Q: What does DD-PBE0 on HSE06 geometries give for the point defect Ruᵢ in alpha-Al₂O₃ (R3̄c, rhombohedral) (charge -1, spin 1/2, about C1 symmetry, nucleus: O with 3 Al at 1.86 to 2.01 Å and 1 Ru at 2.01 Å, 2.01 Å from the atom with the most spin) (remark: this charge is never the stable one; the sign means little, as η is near 1)?
A: The quadrupole coupling eQVzz/h of ¹⁷O is -3.65 MHz.

Q: What does r2SCAN on HSE06 geometries give for Mg on Hf's site next to Ta on Hf's site in HfZrO4 (Pc) (polar orthorhombic phase, Hf and Zr in alternate (001) planes, charge 0, spin 1/2, about C1 symmetry, nucleus: O with 1 Hf at 2.06 Å and 2 Zr at 2.06 to 2.17 Å, 2.82 Å from the atom with the most spin)?
A: The quadrupole coupling eQVzz/h of ¹⁷O is -1.30 MHz and the net spin on the atom (in its Voronoi cell) is 0.024 electrons.

Q: What does r2SCAN on HSE06 geometries give for the point defect Mo_Zr in baddeleyite (ZrO₂) (charge 0, spin 1, about C1 symmetry, nucleus: O with 1 Mo at 2.16 Å and 3 Zr at 2.16 to 2.27 Å, 2.16 Å from the atom with the most spin)?
A: The quadrupole coupling eQVzz/h of ¹⁷O is -1.88 MHz and the net spin on the atom (in its Voronoi cell) is 0.048 electrons.

Task: estimate the r2SCAN on HSE06 geometries result for the Sn_Hf-Ti_Hf complex in monoclinic HfO₂ (charge -1, spin 1/2, about C1 symmetry, nucleus: O with 1 Hf at 2.01 Å, 1 Sn at 2.02 Å and 1 Ti at 2.06 Å, 2.06 Å from the atom with the most spin).
Answer: quadrupole coupling eQVzz/h of ¹⁷O -2.76 MHz and net spin on the atom (in its Voronoi cell) -0.002 electrons

Task: estimate the DFT-HSE06 result for the Ca_Y-Hf_Y complex in cubic Y₂O₃ (Ia3̄, cubic) (charge +1, spin 1/2, on the Y site with 6 O at a mean 2.28 Å and the Y site with 6 O at a mean 2.28 Å, about C1 symmetry, nucleus: O with 4 Y at 2.25 to 2.33 Å, 2.85 Å from the atom with the most spin) (remark: the sign means little, as η is near 1).
Answer: quadrupole coupling eQVzz/h of ¹⁷O 0.87 MHz and field-gradient asymmetry η 0.90

Task: estimate the r2SCAN on HSE06 geometries result for F on O's site next to Y on Hf's site in HfSiO4 (I41/amd) (charge +1, spin 1/2, about Cs symmetry, nucleus: O with 1 Si at 1.63 Å and 2 Hf at 2.13 to 2.25 Å, 2.72 Å from the atom with the most spin, mean of 2 alike).
Answer: quadrupole coupling eQVzz/h of ¹⁷O -2.33 MHz and net spin on the atom (in its Voronoi cell) 0.048 electrons

Q: What does r2SCAN on HSE06 geometries give for the point defect Au_Ti in antiferrodistortive TiSrO₃ (charge -2, spin 1/2, about C1 symmetry, nucleus: O with 1 Ti at 1.84 Å, 1 Au at 2.10 Å and 4 Sr at 2.59 to 2.97 Å, 2.1 Å from the atom with the most spin, mean of 4 alike) (remark: this charge is never the stable one; some of the distortion may be the host's own)?
A: The quadrupole coupling eQVzz/h of ¹⁷O is -3.81 MHz and the net spin on the atom (in its Voronoi cell) is 0.090 electrons.